With HSE06+BSE, we obtain for SrF2 (Pnnm) a binding energy of the lowest Q = 0 exciton of 1.684 eV, an energy of the first bright exciton of 7.011 eV and a real part of the complex refractive index at 589 nm with excitonic effects of 1.505. Experiment gives SrF2 (Fm-3m) a refractive index of 1.459 (at 300 nm).
With HSE06+BSE, we obtain for rhombohedral SrLa₂SnO₆ (R3) (remark: doubtful) a binding energy of the lowest Q = 0 exciton of 0.517 eV, an energy of the first bright exciton of 4.937 eV and a real part of the complex refractive index at 589 nm with excitonic effects of 2.067.
With HSE06+BSE, we obtain for monoclinic potassium aluminate (KAlO₂) (C2) a binding energy of the lowest Q = 0 exciton of 1.454 eV and a real part of the complex refractive index at 589 nm with excitonic effects of 1.601. Experimentally, KAlO2 (cubic, Fd-3m) has a refractive index of 1.603 (single crystal, at 589 nm).
Calculations on cubic NaBa₄B₃N₆ (Im3̄m) with HSE06+BSE yield a binding energy of the lowest Q = 0 exciton of 0.542 eV and a real part of the complex refractive index at 589 nm with excitonic effects of 2.176.
With HSE06+BSE, we obtain for orthorhombic ScAl₃N₄ (Amm2) (at 8 GPa) a binding energy of the lowest Q = 0 exciton of 0.319 eV and a real part of the complex refractive index at 589 nm with excitonic effects of 2.359.
With HSE06+BSE, we obtain for monoclinic magnesium orthotitanate (Mg₂TiO₄) (C2/m) a binding energy of the lowest Q = 0 exciton of 1.052 eV, an energy of the first bright exciton of 3.654 eV and a real part of the complex refractive index at 589 nm with excitonic effects of 2.127. Experiment gives Mg2TiO4 (cubic, Fd-3m) a refractive index of 1.959 (at 589 nm).
With HSE06+BSE, we obtain for orthorhombic SnAlF₅ (Immm) a binding energy of the lowest Q = 0 exciton of 1.851 eV, an energy of the first bright exciton of 3.604 eV and a real part of the complex refractive index at 589 nm with excitonic effects of 1.742.
With HSE06+BSE, we obtain for tetragonal KAgC₂ (P4₂/mmc) a binding energy of the lowest Q = 0 exciton of 1.096 eV, an energy of the first bright exciton of 2.959 eV and a real part of the complex refractive index at 589 nm with excitonic effects of 2.158.
With HSE06+BSE, we obtain for monoclinic NaO₂Cl (C2/c) a binding energy of the lowest Q = 0 exciton of 3.037 eV.
With HSE06+BSE, we obtain for rhombohedral Pb₂HfZrO₆ (R3) a binding energy of the lowest Q = 0 exciton of 0.633 eV, an energy of the first bright exciton of 4.097 eV and a real part of the complex refractive index at 589 nm with excitonic effects of 2.286.
With HSE06+BSE, we obtain for rhombohedral NaNCO (R3m) a binding energy of the lowest Q = 0 exciton of 2.233 eV, an energy of the first bright exciton of 4.052 eV and a real part of the complex refractive index at 589 nm with excitonic effects of 1.606. Experimentally, it has a refractive index of 1.627 (F5_1 type, at 589 nm, along c).
Calculations on trigonal LiTlZrF₆ (P312) (in the LiTlTiF₆ lattice) with HSE06+BSE yield a binding energy of the lowest Q = 0 exciton of 1.656 eV, an energy of the first bright exciton of 4.950 eV and a real part of the complex refractive index at 589 nm with excitonic effects of 1.730.
Calculations on rhombohedral CsKSe (R3̄m) with HSE06+BSE yield a binding energy of the lowest Q = 0 exciton of 0.600 eV.
Calculations on monoclinic Li₃H₃I₂ClBr₃ (Cm) with HSE06+BSE yield a binding energy of the lowest Q = 0 exciton of 1.462 eV, an energy of the first bright exciton of 4.005 eV and a real part of the complex refractive index at 589 nm with excitonic effects of 1.944.
Calculations on cotunnite-type lead difluoride with HSE06+BSE yield a binding energy of the lowest Q = 0 exciton of 0.669 eV, an energy of the first bright exciton of 5.149 eV and a real part of the complex refractive index at 589 nm with excitonic effects of 2.053. In the lab, PbF2 (Pnma) shows a refractive index of 1.847 (9-coordinated Pb, at 589 nm, mean over crystal directions if anisotropic).
With HSE06+BSE, we obtain for YScCu2O4 (P-3m1) a binding energy of the lowest Q = 0 exciton of 0.499 eV, an energy of the first bright exciton of 3.291 eV and a real part of the complex refractive index at 589 nm with excitonic effects of 2.437.
With HSE06+BSE, we obtain for rock salt potassium fluoride a binding energy of the lowest Q = 0 exciton of 1.732 eV, an energy of the first bright exciton of 6.366 eV and a real part of the complex refractive index at 589 nm with excitonic effects of 1.468. When it is measured, the exciton binding energy is 900 meV, or 0.9 eV (Frenkel exciton) and the refractive index is 1.357 (single crystal, long-wavelength electronic limit n_inf, extrapolated).
Calculations on rhombohedral CaY₂TiO₆ (R3) (in the CaIn₂TiO₆ lattice) with G0W0+BSE yield a binding energy of the lowest Q = 0 exciton of 1.151 eV, an energy of the first bright exciton of 5.421 eV and a real part of the complex refractive index at 589 nm with excitonic effects of 2.054.
With HSE06+BSE, we obtain for YHf2TaO8 (I-4m2) a binding energy of the lowest Q = 0 exciton of 0.521 eV, an energy of the first bright exciton of 4.208 eV and a real part of the complex refractive index at 589 nm with excitonic effects of 2.230.
With HSE06+BSE, we obtain for rhombohedral Y₆WO₁₂ (R3̄) (-2.4% [0001] uniaxial strain) a binding energy of the lowest Q = 0 exciton of 1.103 eV, an energy of the first bright exciton of 4.034 eV and a real part of the complex refractive index at 589 nm with excitonic effects of 2.163.
With G0W0+BSE, we obtain for trigonal RbLiZrF₆ (P312) (in the RbLiTiF₆ lattice) a binding energy of the lowest Q = 0 exciton of 3.761 eV, an energy of the first bright exciton of 8.165 eV and a real part of the complex refractive index at 589 nm with excitonic effects of 1.466.
With HSE06+BSE, we obtain for tetragonal Mg₂Zn₃O₅ (I4̄m2) ((001) in-plane biaxial strain of -1%) a binding energy of the lowest Q = 0 exciton of 0.478 eV, an energy of the first bright exciton of 2.635 eV and a real part of the complex refractive index at 589 nm with excitonic effects of 2.053.
Calculations on alpha-lithia ((110) in-plane biaxial strain of -4.5%) with HSE06+BSE yield a binding energy of the lowest Q = 0 exciton of 0.993 eV, an energy of the first bright exciton of 6.558 eV and a real part of the complex refractive index at 589 nm with excitonic effects of 1.814. When unstrained Li2O (cubic, Fm-3m) is measured, the refractive index is 1.644 (at 589 nm, 298 K).
Calculations on cubic Zr₃TiO₈ (P4̄3m) with HSE06+BSE yield a binding energy of the lowest Q = 0 exciton of 0.575 eV, an energy of the first bright exciton of 4.611 eV and a real part of the complex refractive index at 589 nm with excitonic effects of 2.358.
Calculations on trigonal Ba₃Sc₂WO₉ (P3̄m1) with HSE06+BSE yield a binding energy of the lowest Q = 0 exciton of 0.732 eV and a real part of the complex refractive index at 589 nm with excitonic effects of 2.210.
Calculations on hcp Ar (P63/mmc) with G0W0+BSE yield a binding energy of the lowest Q = 0 exciton of 2.469 eV, an energy of the first bright exciton of 11.13 eV and a real part of the complex refractive index at 589 nm with excitonic effects of 1.316. As measured, Ar (solid, Fm-3m) has an exciton binding energy of 2.1 eV (single crystal, n=1 Frenkel exciton) and a refractive index of 1.29 (20 K).
Calculations on tetragonal LaLuV₂O₈ (I4̄m2) with HSE06+BSE (remark: doubtful) yield a binding energy of the lowest Q = 0 exciton of 1.125 eV, an energy of the first bright exciton of 3.883 eV and a real part of the complex refractive index at 589 nm with excitonic effects of 2.150.
Calculations on TlNO3 (R3m) with HSE06+BSE yield a binding energy of the lowest Q = 0 exciton of 2.945 eV and an energy of the first bright exciton of 2.939 eV.
Calculations on CsBrF2 (Pnnm) (at 6 GPa) with HSE06+BSE yield a binding energy of the lowest Q = 0 exciton of 2.895 eV and an energy of the first bright exciton of 3.845 eV.
Calculations on trigonal AgC2N3 (P3121) (+3% uniaxial strain along [1-100]) with HSE06+BSE yield a binding energy of the lowest Q = 0 exciton of 0.712 eV, an energy of the first bright exciton of 3.868 eV and a real part of the complex refractive index at 589 nm with excitonic effects of 2.095.
With HSE06+BSE, we obtain for rhombohedral RbK₂ScCl₆ (R3̄) (+1.5% [112̄0] uniaxial strain) a binding energy of the lowest Q = 0 exciton of 2.332 eV, an energy of the first bright exciton of 3.965 eV and a real part of the complex refractive index at 589 nm with excitonic effects of 1.746.
With G0W0+BSE, we obtain for monoclinic sulfuric anhydride (SO₃) (P2₁/c) ((010) in-plane biaxial strain of +2%) a binding energy of the lowest Q = 0 exciton of 2.404 eV, an energy of the first bright exciton of 7.861 eV and a real part of the complex refractive index at 589 nm with excitonic effects of 1.580.